Computed values

Calculations on the reaction GeH4(g) + Cl* → GeH3* + HCl(g) (exchange with a surface group; the two bonds swap partners) at a surface Si atom on Si(111) covered with adsorbed chlorine (lateral cell size 1.15 nm²) with r2SCAN+rVV10 yield a Ge-Si distance at the transition state (a bond that the reaction forms) of 2.90 Å, a H-Cl distance at the transition state (a bond that the reaction forms) of 1.80 Å, a Ge-H distance at the transition state (a bond that the reaction breaks) of 1.76 Å, a Si-Cl distance at the transition state (a bond that the reaction breaks) of 3.14 Å and a lower bound on the transition state's imaginary frequency of 640 cm-1.